Q: What does r2SCAN meta-GGA give for Ba2Sr4NiCoFeMo3O18 (P3)?
A: The rigidity modulus is 68 GPa and the elastic modulus is 179 GPa.

Task: estimate the r2SCAN meta-GGA result for the (10-11) Be4Cu6ThY surface (#191).
Answer: surface formation energy 1.69 J m-2

Q: What does r2SCAN, against HSE06's band edges give for P_S in AlBeZn3AsS4 (#4)?
A: The depth ΔE of the deepest defect level from the closer of Ec and Ev is 1.05 eV, the acceptor ionization energy is 1.05 eV, the classical capture barrier is 3.60 eV and the acceptor-related emission peak energy is 2.20 eV.

Task: estimate the r2SCAN+U result for LiCuNiMn3O8 (P213).
Answer: bulk modulus B 156 GPa

Q: What does r2SCAN meta-GGA give for the (210) surface of CuCdSb (F-43m) (slab: large)?
A: The hydrogen adsorption energy calculated with the r²SCAN functional is -0.01 eV.

Task: estimate the r2SCAN meta-GGA result for ThMg4N4 (#87).
Answer: crystal density 5.48 g/cm^3, energy above the convex hull of competing phases 73 meV per atom and crystal binding energy relative to isolated atoms 4.64 eV per atom

Task: estimate the r2SCAN meta-GGA result for the (100) surface of Ti4Ir2O (Fd-3m).
Answer: surface formation energy 2.36 J m-2

Task: estimate the HSE06 hybrid DFT result for K15Sc7Ir8O30 (C2/m).
Answer: theoretical E_gap 3.48 eV

Task: estimate the r2SCAN meta-GGA result for LiMg4RhF12 (I41md).
Answer: volume 10.9 Å3/atom

Task: estimate the r2SCAN meta-GGA result for TlVO3 (P21/m).
Answer: theoretical smallest valence-to-conduction band separation at the same k-point 2.57 eV

Task: estimate the r2SCANh result for Sr3Ge2Sb4 (#14).
Answer: formation energy -0.79 eV per atom

Q: What does r2SCAN+rVV10 give for the (001) surface of Cs2Mg2SiSe (Pmma)?
A: The depth of the valence band maximum below the vacuum level in semilocal DFT is 1.29 eV and the electron affinity Eea calculated with a semilocal XC functional is 0.57 eV.

Task: estimate the r2SCAN meta-GGA result for the (10-10) Ni5Th surface (#191).
Answer: surface formation energy 2.10 J m-2

Q: What does r2SCAN+rVV10 give for PaS2Br (#63)?
A: The theoretical smallest valence-to-conduction band separation at the same k-point is 0.42 eV.

Q: What does r2SCAN+rVV10 give for Sr7Zn5Si5 (P-6m2)?
A: The volume is 27.4 Å3/atom.

Q: What does r2SCAN meta-GGA give for Ti2BO (I41/amd)?
A: The formation energy is -1.83 eV per atom.

Task: estimate the r2SCAN meta-GGA result for TaRu2Ge (#139) (remark: the magnetic order is undecided).
Answer: maximum atomic magnetic moment μ_max 0.45 μ_B, μ0M 0.18 T, absolute spin polarisation at the Fermi level 84 % and min(E_non-FM) − EFM 0.0 meV per magnetic atom

Q: What does HSE06 hybrid DFT give for α-sodium aluminate (#166)?
A: The formation energy is -2.63 eV per atom.
Experiment gives NaAlO2 (Pna21) a formation enthalpy of -1133 kJ/mol (298 K).

Q: What does r2SCAN meta-GGA give for InCaSrNaO4 (#10)?
A: The formation energy is -2.44 eV per atom.

Q: What does r2SCAN meta-GGA give for pyroxene ZnCaGe2O6?
A: The formation energy is -2.15 eV per atom.

Task: estimate the r2SCAN+rVV10 result for the (01-11) surface of Li7MgBi (P3m1).
Answer: surface formation energy 0.64 J m-2

Q: What does r2SCAN meta-GGA give for the (10-12) MoZrC2 surface (#194)?
A: The vacuum work function is 4.47 eV.

Task: estimate the r2SCAN meta-GGA result for Hf7Ca3C7O3 (#123).
Answer: theoretical E_gap 0.00 eV

Q: What does r2SCAN+D4 give for the (11-26) W12Te2Se11S11 surface (#157) (remark: may be polar)?
A: The surface formation energy is 1.23 J m-2.

Q: What does r2SCAN meta-GGA give for the (010) surface of Sc2ZnTe (Cmcm)?
A: The surface formation energy is 0.13 J m-2.

Q: What does B3LYP give for Al15Cu16AsTe16S16 (#1) (no spin)?
A: The theoretical E_gap is 2.28 eV.

Q: What does DFT (PBEsol) give for AlSc3 (#194) (remark: the magnetic order is undecided)?
A: The net spin moment is 0.07 μB per atom.

Q: What does r2SCAN meta-GGA give for Al8Pt4LiK (#166)?
A: The bulk modulus B is 73 GPa.

Task: estimate the r2SCAN meta-GGA result for TaY2GeC2 (#194).
Answer: weighted surface energy of the Wulff shape 1.44 J m-2, area fraction of the dominant facet family in the Wulff shape 49 %, flatness of the equilibrium crystal shape 1, elongation ratio of the Wulff shape 1.66 and formation energy at a particle size of 5 nm -0.465 eV per atom

Q: What does r2SCAN meta-GGA give for PtMg2O4 (#1)?
A: The volume is 11.1 Å3/atom.

Q: What does r2SCAN+rVV10 give for Pr2LiBN2Te2 (#5)?
A: The crystal density is 5.48 g/cm^3 and the DOS at the Fermi level is 0.343 per eV per atom.

Q: What does r2SCAN meta-GGA give for Hf4Ti4C5As2 (Pmma)?
A: The crystal density is 9.00 g/cm^3, the energy above the convex hull of competing phases is 84 meV per atom, the crystal binding energy relative to isolated atoms is 6.87 eV per atom and the DOS at the Fermi level is 0.36 per eV per atom.